## rhombohedral Y2Cu2O3HSeS(0001) (R-3m, no. 166)
r2SCAN+rVV10 results
E_surf: 0.3 J/m²

## monoclinic Sc6C4O(20-1) (C2/m, no. 12)
r2SCAN results
E_surf: 1.5 J/m²

## triclinic Al7In5S18(010) (P1, no. 1)
r2SCAN results
E_surf: 0.5 J/m²

## tetragonal Al2MgGeN4(110) (I-42m, no. 121)
r2SCAN results
E_surf: 2.2 J/m²

## cubic Ge5Si3(100) (P-43m, no. 215)
r2SCAN results
E_surf: 1.4 J/m²

## monoclinic Sr2TlCl5(101) (P21/c, no. 14)
r2SCAN+rVV10 results
E_surf: 0.4 J/m²

## HfCuSb2 (I-42d), (111) surface
r2SCAN+rVV10 results
remark: perhaps lowered by a distortion
E_surf: 0.1 J/m²

## cubic PaTl3F8(211) (Pm-3m, no. 221)
r2SCAN results
E_surf: 0.2 J/m²

## W2Be17 (R-3m), (0001) surface
r2SCAN+rVV10 results
E_surf: 2.5 J/m²

## monoclinic V2Gd2O2Se3(20-3) (C2/m, no. 12)
r2SCAN results
E_surf: 0.7 J/m²

## orthorhombic Ni4YSi(041) (Cmmm, no. 65), spin polarization neglected
r2SCAN results
E_surf: 2.0 J/m²

## cubic AlAg3O4(310) (P-43n, no. 218)
r2SCAN results
remark: perhaps lowered by a distortion
E_surf: 0.8 J/m²

## rhombohedral HfPbO3(01-15) (R3c, no. 161)
r2SCAN+rVV10 results
E_surf: 1.4 J/m²

## orthorhombic Co2FeSi3(110) (P212121, no. 19)
r2SCAN results
E_surf: 2.1 J/m²

## NaSiB (P63/mmc), (0001) surface, another cut
r2SCAN results
remark: may be polar
E_surf: 0.9 J/m²

## orthorhombic AlPtNb(121) (Imma, no. 74)
r2SCAN results
E_surf: 2.1 J/m²

## hexagonal ZnLi2GeC6(0001) (P-6m2, no. 187)
r2SCAN results
E_surf: 0.1 J/m²

## monoclinic CaSr2Li4Si2N6(101) (C2/m, no. 12)
r2SCAN results
E_surf: 1.1 J/m²

## tetragonal InRbTe2(100) (I4/mcm, no. 140)
r2SCAN+rVV10 results
E_surf: 0.3 J/m²

## NiGa2 (Immm), (112) surface, no spin
r2SCAN results
E_surf: 1.2 J/m²

## Pr2PdSn6 (Cmmm), (131) surface
r2SCAN results
E_surf: 0.8 J/m²

## rhombohedral Ga2GeSiSe2(01-12) (R-3m, no. 166)
r2SCAN+rVV10 results
E_surf: 0.9 J/m²

## trigonal Cu2BiSbS4(01-13) (P3m1, no. 156)
r2SCAN+D4 results
E_surf: 0.4 J/m²

## Ag4Cd8In4TeSe15 (Pm), (100) surface
r2SCAN results
E_surf: 0.3 J/m²

## monoclinic Mo3Lu2O12(010) (C2/c, no. 15)
r2SCAN results
E_surf: 0.5 J/m²

## Zn8Be8Ge15OsN32 (P-4), (101) surface
r2SCAN results
remark: may be polar
E_surf: 1.9 J/m²

## ReFeP (Pnma), (112) surface, no spin
r2SCAN results
E_surf: 2.5 J/m²

## cubic RuNiP(111) (F-43m, no. 216), spin polarization neglected
r2SCAN results
E_surf: 1.8 J/m²

## monoclinic Cs2Hg2I4Br2·H2O(021) (Pc, no. 7)
r2SCAN+rVV10 results
E_surf: 0.2 J/m²

## orthorhombic SnCa(010) (Cmcm, no. 63)
r2SCAN results
E_surf: 0.4 J/m²

## monoclinic PbBaSe2(22-1) (C2/c, no. 15)
r2SCAN results
E_surf: 0.3 J/m²

## orthorhombic NiWB2(131) (Cmcm, no. 63)
r2SCAN results
E_surf: 2.1 J/m²